With r2SCAN meta-GGA, we obtain for an O vacancy with added H and F near the interface of amorphous SiO₂ on amorphous InGaZnO₄ (1.2 angstroms inside the InGaZnO₄ (amorphous) from interface 2) (remark: one site in one model; includes a wider rearrangement of the stack; a lower structure may be missing; not checked against measurements) a passivation reaction energy (negative if exothermic) exchanging atoms with H2 molecules and F2 molecules (Fermi level at mid-gap of amorphous InGaZnO4) of -5.37 eV and a passivation reaction energy (negative if exothermic) from HF (Fermi level at mid-gap of amorphous InGaZnO4) of -2.55 eV.